First-principles data

CoCu$_2$ (001) surface in P2/m, thickness t = 12.3 Å by HSE06 → total magnetic moment per atom 0.7 Bohr magnetons per atom
FePt$_8$, (100) film, approx. thickness: 8 Å, orientation: {110} (parent cubic basis), substitution: Pd for outermost Pt by PBEsol → total magnetic moment per atom 0.6 Bohr magnetons per atom
CoFe in Pm-3m, (110) surface, 9.9 Å film by TM → total magnetic moment per atom 2.3 Bohr magnetons per atom
Co, (0001) film, ~15 Å thick, outermost Co replaced by Cu by PBEsol → total magnetic moment per atom 1.5 Bohr magnetons per atom
PtNi3 in I4/mmm, (100) surface, 3.6 Å film by optB88-vdW → total magnetic moment per atom 0.6 Bohr magnetons per atom
FeCoSi (010) surface in Pnma, thickness t = 5.6 Å by vdW-DF2 → total magnetic moment per atom 0.9 Bohr magnetons per atom
Hf2FeCu in Fm-3m, (110) surface, 6.7 Å film by PBEsol → total magnetic moment per atom 0.0 Bohr magnetons per atom
FeCo$_2$ (001) surface in C2/m, thickness t = 11.9 Å by SOGGA → total magnetic moment per atom 2.0 Bohr magnetons per atom
SrMoF$_6$ (110) surface in I4/m, thickness t = 8.7 Å by r2SCAN → total magnetic moment per atom 0.2 Bohr magnetons per atom
Cs$_2$PuO$_2$Cl$_4$ (001) surface in C2/m, thickness t = 5.9 Å by HSEsol → total magnetic moment per atom 0.2 Bohr magnetons per atom
FeIr$_3$Ga$_2$ (101) surface in P4/mmm, thickness t = 11.4 Å by r2SCAN → total magnetic moment per atom 0.7 Bohr magnetons per atom
Co$_2$AgCu in R3m by r2SCAN → total magnetic moment per atom 0.9 Bohr magnetons per atom